Computed values

RPBE gives adsorbed NH₃ on the distorted bare c-TaN(100) surface (associative (non-dissociative) adsorption at 0.65 nm⁻²) (remark: the thin slab distorts; the surface is metastable, as it has a lower form) a shortest bond from adsorbate N to surface Ta of 2.33 Å.